Simulation summary

α-Fe2O3 / TPSS (remark: doubtful: it includes the strain energy of another functional's geometry) / enthalpy of formation -1.09 eV atom⁻¹; vs lab value: formation enthalpy = -1.708 eV/atom
AgMnSnSe4 (Imma) / WC / DOS within ~0.4 eV of EF 0.386 states/eV per atom / spin polarisation of the electronic states near the Fermi level -17.71 % / max. atomic spin moment ms 2.675 μB
Fe5PtCoNi3 (P4mm) / r²SCAN / DOS within ~0.2 eV of EF 0.661 states/eV per atom / spin polarisation of the electronic states near the Fermi level -63.16 % / max. atomic spin moment ms 3.163 μB
LiBaPb3B3N6 (R-3m) / PET-MAD-S 1.6 (machine-learned potential) / cell volume per atom 15.3 Å^3/atom